Computed values

Ga₄TeSe₃ (space group P6₃mc, #186), absolute temperature 600 K | r²SCAN+rVV10 | wavenumber below which vibrational modes carry 50% of the heat current: 52 1/cm | wavenumber below which vibrational modes carry 90% of the heat current: 90 1/cm